DFT results

harmonic transition-state theory on optB88-vdW//rev-vdW-DF2 run on surface reaction HCOOH_ads → HCOO_ads + H_ads on single-crystal Ru(0001) (remark: the same calculation in rev-vdW-DF2 missed its lab check on barriers) finished: log10(k_1/s⁻¹), forward step, T = 200 °C = 11.6, log10(k_1/s⁻¹), forward step, T = 300 °C = 11.9, log10(k_1/s⁻¹), forward step, T = 400 °C = 12.1, log10(k_rev/s⁻¹) at 300 °C, per site at unit coverages = 2.5, log10 of the reaction probability per incident gas molecule at 300 °C = 0.0
harmonic transition-state theory on r2SCAN+rVV10//rev-vdW-DF2 run on MoO₂(CH₃)Cl* + H* → MoO₂Cl* + CH₄* step on the (111) surface of Mo (remark: the same calculation in rev-vdW-DF2 missed its lab check on barriers) finished: log10 of the forward reaction rate per site in s⁻¹ at unit coverages and 200 °C = 2.5, log10 of the forward reaction rate per site in s⁻¹ at unit coverages and 300 °C = 4.5, log10 of the forward reaction rate per site in s⁻¹ at unit coverages and 400 °C = 5.9, log10(k_rev/s⁻¹) at 300 °C, per site at unit coverages = 4.3
harmonic transition-state theory on r2SCAN+rVV10//rev-vdW-DF2 run on surface reaction SiSiSi_ads → Si₂_ads + Si_ads on single-crystal Rh(111) (remark: the same calculation in rev-vdW-DF2 missed its lab check on barriers; an adsorbate's atoms are at most weakly bonded to each other; the slab's lower magnetic state isn't used) finished: log10(k_1/s⁻¹), forward step, T = 200 °C = 10.8, log10(k_1/s⁻¹), forward step, T = 300 °C = 11.1, log10(k_1/s⁻¹), forward step, T = 400 °C = 11.3, log10(k_rev/s⁻¹) at 300 °C, per site at unit coverages = 9.9